{"formula": "SiO₂(101) (α-cristobalite, 4.9 single silanols/nm²)", "case": "band of the Si-O stretch of OH bonded to Hf and Si (one mode per cell) at the reacting site after the step O-HfCl3* + MeNH2 → O-HfCl2(NHMe)* + HCl (earlier: HfCl4 binds at O-H and loses Cl as HCl), 1.6 nm² cell", "xc": "rev-vdW-DF2", "remark": "such values missed their lab check in r2SCAN+rVV10; the product may have lower forms", "harmonic vibrational wavenumber ν̃ [1/cm]": 807}